Q: What does DFT-PBEsol give for a sheet of SnGeS2TeSe?
A: The unit-cell parameter a is 3.574 Å, the lattice parameter b is 6.412 Å, the ⟨dNN⟩ is 2.555 Å, the thickness t measured between outermost atomic centres is 3.364 Å, the average distance from Se to its 3 nearest neighbors is 2.594 Å and the average distance from Te to its 3 nearest neighbors is 2.873 Å.